First-principles data

Task: estimate the HSE06+D3 result for a sheet of Hf3ZrSe6Te2 (space group Cm, monoclinic) (1 ML).
Answer: theoretical direct band gap 0.681 eV

Q: What does hybrid DFT (HSE06) give for the (10-10) facet of Pb6STe5 (space group P-3m1, trigonal) (7.8 Å thick layer)?
A: The theoretical direct band gap is 1.076 eV.